First-principles data

rhombohedral indium gallium zinc oxide [R3m], Mn substitutional on Zn (MnZn), ordered model, charge +3, 2 unpaired electrons, no free-carrier scattering, 1e20 defects/cm³ / PBEsol (partly with r2SCAN force constants) + T-matrix and Boltzmann transport (remark: the same calculation in r2SCAN missed its lab check on dopants that give free carriers; the defect's scattering is probably a little low; leaves out scattering by the defect's spin or reorientation; the real, disordered material conducts heat much less well) / ⟨τph-def⁻¹⟩ at 0.5 THz (IFC perturbation only): 0.085 ns⁻¹ / ⟨τph-def⁻¹⟩ at 1 THz (IFC perturbation only): 2.1 ns⁻¹ / ⟨τph-def⁻¹⟩ at 1.5 THz (IFC perturbation only): 20 ns⁻¹ / ⟨τph-def⁻¹⟩ at 2 THz (IFC perturbation only): 140 ns⁻¹ / ⟨τph-def⁻¹⟩ at 3 THz (IFC perturbation only): 99 ns⁻¹ / ⟨τph-def⁻¹⟩ at 4 THz (IFC perturbation only): 110 ns⁻¹
3C-silicon carbide, Cr substitutional on C (CrC), charge +2, 2 unpaired electrons, Cr relaxed off the site, like an interstitial beside a vacancy, no free-carrier scattering, 1e20 defects/cm³ / PBEsol (partly with r2SCAN force constants) + T-matrix and Boltzmann transport (remark: the same calculation in r2SCAN missed its lab check on dopants that give free carriers; the defect's scattering is probably a little low; leaves out scattering by the defect's spin or reorientation; from a small supercell, whose images affect the defect strongly; the force constants are rough; sensitive to a small gap between the defect's levels) / ⟨τph-def⁻¹⟩ at 2 THz (IFC perturbation only): 2.4 ns⁻¹ / ⟨τph-def⁻¹⟩ at 3 THz (IFC perturbation only): 40 ns⁻¹ / ⟨τph-def⁻¹⟩ at 4 THz (IFC perturbation only): 250 ns⁻¹ / ⟨τph-def⁻¹⟩ at 6 THz (IFC perturbation only): 250 ns⁻¹ / ⟨τph-def⁻¹⟩ at 8 THz (IFC perturbation only): 220 ns⁻¹ / ⟨τph-def⁻¹⟩ at 12 THz (IFC perturbation only): 220 ns⁻¹